{"formula": "sperrylite (platinum diarsenide)", "case": "on the r2SCAN structure", "xc": "LAK", "theoretical minimum direct band gap [eV]": 1.20}